r2SCAN meta-GGA run on In2B3N5 (I-4m2, no. 119), at 8 GPa finished: (V − V_0)/V_0 = -3.001 %
HSE06 hybrid DFT run on CeIrAl4Ga2 (P4/mmm) finished: average volume per atom = 18.2 Å3/atom